At the WC level, a neutral H interstitial in MgCd₆ZnSe₈ [I-4m2] (relative to the pure elements, supercell of 32 atoms) (remark: doubtful: it includes the strain energy of another functional's geometry) shows a formation energy of 1.47 eV.
At the r2SCAN+D3(BJ)-ATM level, a neutral Cu antisite on the W site (14-fold site) in WCu₄ [Pm] (supercell size: 30 atoms, chemical potential limit: Cu-rich) (remark: doubtful: it includes the strain energy of another functional's geometry) shows a formation energy of 0.94 eV.
According to SevenNet-0 (machine-learned potential), a neutral Ti interstitial in Hf3TiO8 [P-43m] (24-atom cell, from the pure elements) has a formation energy of 2.62 eV.
According to hybrid DFT (HSE06), a neutral Ni-on-Au antisite in Ni3Au2CuSn6 [P-31m] (36-atom cell, from the pure elements) (remark: doubtful: it includes the strain energy of another functional's geometry) has a formation energy of -0.04 eV.
According to DFT (r2SCAN), a neutral O vacancy (site 3 of 3) in Gd2Si2O7 [C2/m] (33-atom cell, from the pure elements) (remark: doubtful: it includes the strain energy of another functional's geometry) has a formation energy of 6.43 eV.
According to DFT (LDA), a neutral S vacancy (site 1 of 7) in Nb3MoS7Se [R3m] (36-atom cell, from the pure elements) (remark: doubtful: it includes the strain energy of another functional's geometry) has a formation energy of 3.86 eV.
At the vdW-DF-cx level, a neutral Co vacancy in Co₃Ni [P6₃/mmc] (supercell size: 24 atoms, chemical potential limit: Co-rich) (remark: doubtful: it includes the strain energy of another functional's geometry) shows a formation energy of 2.47 eV.
According to AM05, a neutral Ga antisite on the In site (site 2 of 3) in ScIn₆GaN₈ [C2/m] (relative to the pure elements, supercell of 32 atoms) (remark: doubtful: it includes the strain energy of another functional's geometry) has a formation energy of -0.35 eV.